DFT results

HSE06 run on an O dangling bond (backed by one Ge) near the interface of GeO2 on Ge(111), 5.3 Å into the amorphous GeO2 from interface 2 (remark: one site in one model; one charge is only metastable; this method missed its lab check) finished: Et − Ev (0/-1), Ge = -0.60 eV